Computed values

crystal & space group & method & result \\
\hline
Pt3 S1 Te4 Y8 & #166 & r2SCAN+rVV10 & imaginary part of the dielectric constant due to interband transitions at 3 eV 8.2; imaginary part of the dielectric constant due to interband transitions at 5 eV 8.4 \\
ZrTiRh4Zn2 & P4/mmm & DFT-r2SCAN & imaginary part of the dielectric constant due to interband transitions at 0.5 eV 59; imaginary part of the dielectric constant due to interband transitions at 0.75 eV 60; imaginary part of the dielectric constant due to interband transitions at 1 eV 45; imaginary part of the dielectric constant due to interband transitions at 1.25 eV 38; imaginary part of the dielectric constant due to interband transitions at 1.5 eV 30; imaginary part of the dielectric constant due to interband transitions at 2 eV 16 \\
Al1 In2 Se4 & #121 & r2SCAN+rVV10 & imaginary part of the dielectric constant due to interband transitions at 3 eV 3.4; imaginary part of the dielectric constant due to interband transitions at 5 eV 8.3 \\
Ag4 F4 S1 & #12 & DFT-r2SCAN & imaginary part of the dielectric constant due to interband transitions at 0.5 eV 19; imaginary part of the dielectric constant due to interband transitions at 0.75 eV 5.8; imaginary part of the dielectric constant due to interband transitions at 1 eV 10; imaginary part of the dielectric constant due to interband transitions at 1.25 eV 7.1; imaginary part of the dielectric constant due to interband transitions at 1.5 eV 6.6; imaginary part of the dielectric constant due to interband transitions at 2 eV 2.1 \\